At the rev-vdW-DF2 level, the elementary step HI_ad → H_ad + I_ad on the Mo(110) surface in the presence of 2.9 coadsorbed (CH<sub>3</sub>)<sub>3</sub>CN per nm² (1.75 nm² cell) (remark: not checked against measurements) shows a reaction energy with each species adsorbed separately of -2.62 eV.
At the LAK on r2SCAN geometries level, an O atom (bonded to 1 In and 2 Ga; 3.03 Å from the defect) at an O vacancy holding one H (charge -1; as H on metal; the missing O was bonded to 1 In and 2 Ga; nearest metals Ga at 1.8 Å, In at 2.1 Å, Ga at 2.1 Å, Ga at 3.4 Å and Ga at 3.6 Å) in amorphous indium-gallium oxide (1:5 In:Ga) (remark: such values missed their lab check; a learned potential made the glass; metals trap two of the electrons, and in HSE06 such forms are almost never as stable as charge +1) shows a ¹⁷O quadrupole coupling C_Q (eQV_zz/h) of 4.13 MHz.
According to r²SCAN, Mn substituting for Si at the coincidence interface of tetragonal MoSi<sub>2</sub>(110) with O-terminated α-quartz SiO<sub>2</sub>(0001) (one solute atom per 1.59 nm², matched at 9:7 surface cells, rotated by 19°, SiO2 strained by 4.4% and 4%) (remark: this method missed its lab check; an idealized interface, with no sites tried inside the SiO2; the partner has distorted; the fracture surfaces are metastable; a lower, rearranged form isn't counted; the conductor would break within itself first; the bare oxygen-rich face may have a lower form) has an effect of solute on work of separation, per solute atom, Rice-Wang (positive = cohesion-enhancing, negative = embrittling), MoSi<sub>2</sub>-side fracture surface carrying the solute of -0.32 eV and a shift in the work of separation per unit interface area due to segregation, for cleavage leaving the solute on MoSi<sub>2</sub> of -0.03 J m⁻².
According to r2SCAN+rVV10, a Ru self-adatom on Ru(0001) in the presence of 0.25 ML I (remark: not checked against measurements; the search for paths was incomplete; functionals disagree on its spin; the slab's magnetism may be an artefact; the added element's arrangement is assumed) has a ΔE<sub>hop</sub>, easy direction of 0.465 eV.